First-principles data

- TlHgF3 (space group Pnma): DFT-r2SCAN volume 17.0 Å³/atom
- K4Ra2PbAs4 (space group P6_3cm): r²SCAN+rVV10 net magnetic moment 0.00 μB/atom
- IrGe (space group Cmc2_1): DFT-r2SCAN net magnetic moment 0.00 μB/atom
- AcTaO4 (space group Cmc2_1): DFT-r2SCAN shear modulus 72 GPa, Young's modulus 186 GPa
- CsCl-type AgCl: DFT-HSE06 calculated least direct gap 3.48 eV, density 5.93 g/cm³, energy above competing phases 166 meV/atom; vs experimental value: AgCl (cerargyrite, Fm-3m): density 5.56 g/cm³ (given as specific gravity); AgCl (phase not stated): smallest direct gap 5.46 eV (4.2 K, exciton peak plus binding energy, optical absorption)
- CsBiF6 (space group R-3): DFT-HSE06 calculated least direct gap 5.69 eV, calculated band gap with spin-orbit coupling 5.72 eV, density 4.61 g/cm³, energy above competing phases -141 meV/atom
- YBO3 (space group C222_1): DFT-r2SCAN net magnetic moment 0.00 μB/atom
- Ca4LaSbTe4 (space group I4/m): HSE06, on r²SCAN's cells HSE06 gap's slope with pressure -65.0 meV per GPa, slope of the HSE06 band gap with the logarithm of the volume 2.73 eV